Crystal & Case & Functional & Remark & Effective thin-film piezoelectric constant d33,f, clamped in plane, along c [pm/V] \\
\hline
wurtzite-type GaN with gadolinium substituted on 50% of the cation sites & stress-free, Ga$_{24}$Gd$_{24}$N$_{48}$ SQS supercell, one configuration, monodomain & LDA & the same calculation in r2SCAN+rVV10 missed its lab check & 13.40 \\